Simulation summary

Task: estimate the r²SCAN+rVV10 result for a Si atom (bonded to 2 H and 2 I, and to 2 O of the surface) of intact adsorbed SiH2I2 on ZrO2(-111) (monoclinic, hydroxylated, bridging OH at 4.5 nm⁻²) (0.75 nm⁻² coverage) (remark: at best metastable, as a reacted form is lower; a bond of the surface opens).
Answer: min. Si-H bond distance 1.51 Å, largest bonded Si–H distance 1.56 Å, min. Si-I bond distance 2.60 Å, largest bonded Si–I distance 2.80 Å, d_min(Si_ads–O_surf) 1.78 Å and length of the longest bond from silicon to surface oxygen 1.79 Å